We ran r2SCAN on the (101) surface of Ti4MnInGa2 [P4/mmm] and found that its surface energy per unit area is 1.65 J/m².

We ran r2SCAN on FeCo2Pd2 [I4/mmm] and found that its max. atomic moment is 3.26 Bohr magnetons, its μ_0M_s is 1.39 T, its Fermi-level spin polarization magnitude is 55 % and its energy by which FM order is favored over the best competing order is 80 meV per magnetic atom.